Simulation summary

Task: estimate the DFT (PBE) result for PbPSe3 (P21/c).
Answer: average Pb-site bond length (5 nearest neighbors) 3.189 Å